Compound; Space group; System; Method; QP band gap Eg (G0W0/HSE06, with SOC) [eV]; CBM spin splitting (G0W0+SOC, HSE06 starting point) [eV]; Separation between the CBM and the lowest empty d state in spin-orbit-corrected one-shot GW starting from HSE06 [eV]
Mg6VO7; R-3, rhombohedral; start: HSE06; spin-polarised G₀W₀@HSE06 (with r²SCAN+U's spin-orbit coupling added); 4.50; 0.00; 1.98